{"formula": "lead chloride PbCl₂", "sg": "#225", "case": "-3% uniaxial deformation along [110]", "xc": "DFT (PBEsol)", "strain energy E_s [meV per atom]": 2.139, "stress along the uniaxial loading direction (positive for tension) [GPa]": -0.802}
{"formula": "ordered Ge₁.₅SnSi₀.₅N₄", "sg": "#6", "case": "+2% uniaxial deformation along [100]", "xc": "DFT (PBEsol)", "strain energy E_s [meV per atom]": 2.346, "stress along the uniaxial loading direction (positive for tension) [GPa]": 2.975}
{"formula": "intermetallic ZrWGa₆", "sg": "#12", "case": "biaxially strained by +2% in the (010) plane, cell otherwise fixed", "xc": "MACE-MPA-0 (machine-learned potential)", "strain energy E_s [meV per atom]": 8.660, "⟨σ_∥⟩ (tension positive) [GPa]": 4.054}
{"formula": "intermetallic Ni₃Hg₂Ga", "sg": "#123", "case": "+1.5% uniaxial deformation along [110]", "xc": "PET-OMat-S (machine-learned potential)", "strain energy E_s [meV per atom]": 1.026, "stress along the uniaxial loading direction (positive for tension) [GPa]": 1.518}
{"formula": "ordered SnS₀.₅Se₀.₅", "case": "atomically thin sheet, uniaxially strained by -1.2% along a shortest lattice vector", "xc": "DFT (PBE)", "strain energy E_s [meV per atom]": 0.716, "in-plane uniaxial stress (+ tensile, − compressive) [N/m]": -0.418}
{"formula": "IrCoGeSi", "sg": "#4", "case": "+0.75% uniaxial deformation along [100]", "xc": "DFT (PBE)", "strain energy E_s [meV per atom]": 0.268, "stress along the uniaxial loading direction (positive for tension) [GPa]": 0.845}
{"formula": "CdZn4S4Te", "sg": "R3m", "case": "-2% biaxial strain in the (0001) plane", "xc": "DFT (PBE)", "strain energy E_s [meV per atom]": 7.199, "⟨σ_∥⟩ (tension positive) [GPa]": -2.422}
{"formula": "V₂SiN₂S₂", "sg": "#187", "case": "(0001)-plane biaxial strain: -1.6%", "xc": "DFT (PBE)", "strain energy E_s [meV per atom]": 9.671, "⟨σ_∥⟩ (tension positive) [GPa]": -8.369}
{"formula": "intermetallic BaHg", "sg": "#221", "case": "biaxially strained by +2% in the (001) plane, cell otherwise fixed", "xc": "PBE+D4", "remark": "doubtful", "strain energy E_s [meV per atom]": 5.689}
{"formula": "Sc5InAlN7", "sg": "Cm", "case": "-2.4% biaxial strain in the (001) plane", "xc": "r2SCAN meta-GGA", "remark": "doubtful", "strain energy E_s [meV per atom]": 20.79}
{"formula": "MgZnO2", "sg": "I41/amd", "case": "-0.5% uniaxial strain along [100]", "xc": "PET-OMAD-S (machine-learned potential)", "strain energy E_s [meV per atom]": 0.140, "stress along the uniaxial loading direction (positive for tension) [GPa]": -0.972}
{"formula": "Rb3TiF7", "sg": "P4/mbm", "case": "-1.5% uniaxial strain along [100]", "xc": "PET-OMAD-S (machine-learned potential)", "strain energy E_s [meV per atom]": 0.199, "stress along the uniaxial loading direction (positive for tension) [GPa]": -0.257}
{"formula": "LiAg7", "sg": "Fm-3m", "case": "+3% shear strain between [001] and [110]", "xc": "DFT-LDA", "strain energy E_s [meV per atom]": 2.510, "τ [GPa]": 1.832}
{"formula": "Zn2SSe", "sg": "Pmn21", "case": "-0.8% biaxial strain in the (010) plane", "xc": "vdW-DF-cx", "strain energy E_s [meV per atom]": 1.099, "⟨σ_∥⟩ (tension positive) [GPa]": -1.021}
{"formula": "InGa3P4", "sg": "R3m", "case": "-1.5% biaxial strain in the (0001) plane", "xc": "PET-OMAD-S (machine-learned potential)", "strain energy E_s [meV per atom]": 4.866, "⟨σ_∥⟩ (tension positive) [GPa]": -2.489}
{"formula": "K3Na3Cu6As4", "sg": "Cm", "case": "-0.75% biaxial strain in the (001) plane", "xc": "PET-OMat-S (machine-learned potential)", "strain energy E_s [meV per atom]": 0.210, "⟨σ_∥⟩ (tension positive) [GPa]": -0.189}
{"formula": "Cu₂CN₂", "sg": "#139", "case": "(100)-plane biaxial strain: -2.25%", "xc": "DFT (PBEsol)", "strain energy E_s [meV per atom]": 7.058, "⟨σ_∥⟩ (tension positive) [GPa]": -4.069}
{"formula": "ordered Hg₀.₅Zn₀.₅Se₀.₅Te₀.₅", "sg": "#160", "case": "(101̄0)-plane biaxial strain: -2%", "xc": "DFT (PBEsol)", "strain energy E_s [meV per atom]": 5.838, "⟨σ_∥⟩ (tension positive) [GPa]": -1.646}
{"formula": "TiTaNbMo3", "sg": "Cmm2", "case": "+1.5% shear strain between [001] and [010]", "xc": "PET-OMat-S (machine-learned potential)", "strain energy E_s [meV per atom]": 0.771, "τ [GPa]": 0.998}
{"formula": "PtNi3Ga4", "sg": "R3", "case": "+1.5% biaxial strain in the (0001) plane", "xc": "PET-MAD-S 1.6 (machine-learned potential)", "strain energy E_s [meV per atom]": 3.798, "⟨σ_∥⟩ (tension positive) [GPa]": 3.027}
{"formula": "Lu₂Si₂O₇", "sg": "#227", "case": "-0.5% uniaxial deformation along [110]", "xc": "MACE-MPA-0 (machine-learned potential)", "strain energy E_s [meV per atom]": 0.223, "stress along the uniaxial loading direction (positive for tension) [GPa]": -1.456}
{"formula": "sodium magnesium selenide Na₂MgSe₂", "sg": "#72", "case": "uniaxial [001] strain of +2.4%, laterally clamped", "xc": "PET-OMat-S (machine-learned potential)", "strain energy E_s [meV per atom]": 1.408, "stress along the uniaxial loading direction (positive for tension) [GPa]": 0.705}
{"formula": "CdHgSe2", "sg": "P3m1", "case": "+1% biaxial strain in the (0001) plane, other dimensions held", "xc": "Stillinger-Weber (force field)", "strain energy E_s [meV per atom]": 2.126, "⟨σ_∥⟩ (tension positive) [GPa]": 1.215}
{"formula": "antiperovskite Co₄N", "case": "+3.38% [001]/[110] shear strain", "xc": "MACE-MPA-0 (machine-learned potential)", "strain energy E_s [meV per atom]": 3.469, "τ [GPa]": 3.265}